DFT results

According to r2SCAN ΔSCF on r2SCAN+rVV10 geometries, a surface Ru atom (bonded to H and 9 Ru; level with the adsorbate-free surface's top heavy atom; one of 2 alike) beside reacted B2H6 (split into B2H5 (on Ru) and H (on Ru)) on clean Ru(0001) (coverage 0.99 per nm²) (remark: its lab check passed, but had no case like this; other products may be lower) has a Ru 3d5/2 binding energy (referenced to the Fermi level, calibrated to one measured line) of 279.62 eV, a ΔBE(Ru 3d5/2) vs. the substrate peak of -0.37 eV, a ΔBE_initial(Ru 3d5/2) vs. substrate peak of -0.29 eV and a Ru 3d5/2 final-state shift vs. the substrate line of -0.08 eV.